[r2SCAN] Sn2Ge5C (Pm), neutral Sn self-interstitial, 32-atom cell, from the pure elements: defect formation energy = 2.62 eV